Simulation summary

When magnesium zinc aluminum oxide (MgZnAl4O8) (space group Amm2) is calculated with DFT-PBEsol, the K_0 is 212 GPa. We ran r²SCAN-L on a neutral W antisite on the Mo site in niobium tungsten molybdenum silicide (NbWMo2Si8) (space group I4/mmm) (24-atom host supercell, chemical potentials taken from the elemental phases) and found that its formation enthalpy is 0.4 eV. We ran DFT-r2SCAN on yttrium cobalt germanide (YCo2Ge2) (space group Cmme) and found that its DOS near E_F (about ±0.4 eV) is 0.695 states/eV per atom. When a neutral vacant Al site (site 1 of 2) in ordered In0.25Al0.75Sb (space group I-42m) (32 atoms per supercell) is calculated with DFT-r2SCAN, the theoretical largest spacing between adjacent energy levels near the Fermi level is 1.004 eV and the theoretical HOMO-LUMO energy gap ΔE_HL is 0.000 eV. When an intermetallic MgPt3(1 1 1) slab (space group Pm-3m) (film thickness 4.5 Å) is calculated with DFT-r2SCAN (remark: doubtful), the DOS near E_F (about ±0.2 eV) is 0.855 states/eV per atom. When a neutral O interstitial in hafnium molybdenum arsenide (HfMoAs) (space group P31m) (27-atom host supercell, chemical potentials taken from the elemental phases) is calculated with DFT-PBEsol, the formation enthalpy is -1.6 eV. We ran DFT-r2SCAN on the (100) surface of PtAuCuIn (space group I-4m2) (4.0 Å film) (remark: doubtful) and found that its DOS near E_F (about ±0.2 eV) is 0.318 states/eV per atom. We ran PBEsol+DMFT on nickel tantalum oxide (NiTaO4) (space group I41md) and found that its maximum dynamically screened moment of a d shell in the paramagnetic state is 0.873 μB and its instantaneous d-shell moment (maximum over sites) is 1.401 μB.